First-principles data

We ran DFT (r2SCAN) on a neutral Sr vacancy defect in SrPd<sub>2</sub>Au<sub>4</sub> in I4/mmm (cell size N<sub>atoms</sub> = 28) and found that its density of states within about 0.4 eV of the Fermi energy is 0.416 states/eV per atom.

We ran DFT (r2SCAN) on a Co atom occupying a Bi lattice site in tetragonal scheelite BiVO<sub>4</sub> (1/4 substitution) and found that its lattice constant a is 5.034 Å, its unit-cell parameter c is 11.80 Å, its avg. dopant–NN distance (8 neighbors) is 2.432 Å and its per-atom volume change ΔV/V<sub>0</sub> is -1.931 %.

When CaY<sub>4</sub>Rh<sub>5</sub> (110) in P4/mmm (4.8-Å-thick slab) is calculated with HSE12s (remark: doubtful: it includes the strain energy of another functional's geometry), the surface formation energy is 1.19 J/m2.

When an Al atom occupying a Si lattice site (6-fold site) in Yb<sub>3</sub>Cu<sub>4</sub>Si<sub>4</sub> in C2/m (1/12 substitution) is calculated with DFT (r2SCAN), the substitution energy E<sub>sub</sub> is 0.46 eV.